DFT results

formula & space group & system & functional & remark & result \\
\hline
triclinic Ca$_{4}$TiN$_{4}$ & P$\bar{1}$ & substitutional Bi impurity at the Ti site, 1 of 4 replaced & HSE & doubtful: it includes the strain energy of another functional's geometry & ΔE$_{sub}$ 7.0 eV \\
monoclinic SbSe & C2/m & freestanding sheet, 2L & HSE06+D3(BJ) & doubtful & CBM depth below vacuum 4.7 eV \\
rhombohedral TiTaNb$_{2}$C$_{3}$ & R3m & neutral Ta-on-Ti antisite, 28-atom supercell, elemental reference states & HSE & doubtful: it includes the strain energy of another functional's geometry & defect formation enthalpy ΔH$_{f}$ 0.2 eV \\
(010) monoclinic Al$_{2}$Si$_{2}$O$_{7}$ surface & C2/m & thickness t = 12.2 Å & WC & doubtful: it includes the strain energy of another functional's geometry & surface formation energy 1.3 J/m² \\
rhombohedral Al$_{3}$BP$_{2}$As$_{2}$ & R3m & neutral As-on-P antisite (site 1 of 2), supercell size: 32 atoms & LDA & - & computed width of the largest electronic gap close to E$_{F}$ 0.665 eV; computed gap between the highest occupied and lowest unoccupied levels 0.665 eV \\
TaMoSi2C4 & P3m1 & Sc substituting for Mo, 1 in 4 & GGA-PBEsol & - & density of states N(E) averaged over approximately E$_{F}$ ± 0.4 eV 0.359 states/eV per atom \\
tetragonal Sc$_{6}$InN$_{7}$ & I4/mmm & - & HSE & - & computed width of the largest electronic gap close to E$_{F}$ 1.115 eV; computed gap between the highest occupied and lowest unoccupied levels 1.115 eV \\
monoclinic ordered Pt$_{3}$Si$_{0.5}$Ge$_{0.5}$ & Cm & - & GGA-PBEsol & - & density of states N(E) averaged over approximately E$_{F}$ ± 0.4 eV 0.350 states/eV per atom; energy relative to the composition-weighted average of Pt$_{3}$Si and Pt$_{3}$Ge in their C2/m forms 4.402 meV atom⁻¹ \\
Mg3YCu8 & Cm & neutral Cu vacancy (site 4 of 4), 36-atom cell & GGA-PBEsol & - & density of states N(E) averaged over approximately E$_{F}$ ± 0.4 eV 0.458 states/eV per atom \\
(010) orthorhombic Ag$_{2}$AlF$_{5}$ surface & Immm & thickness t = 14.0 Å & GGA-PBEsol & - & IP 6.8 eV \\
monoclinic BaMg$_{2}$MnSe$_{4}$ & P2$_{1}$/m & neutral Se-site vacancy (next to 4 Mg), supercell size: 32 atoms & HSE & - & computed width of the largest electronic gap close to E$_{F}$ 2.056 eV; computed gap between the highest occupied and lowest unoccupied levels 0.000 eV; total magnetization of the cell 0.000 Bohr magnetons; highest spin magnetic moment among all atomic sites 4.282 Bohr magnetons \\
NiAuIn2 & P-3m1 & (11-20) surface, 6.2 Å film & HISS & doubtful & vacuum work function 4.3 eV \\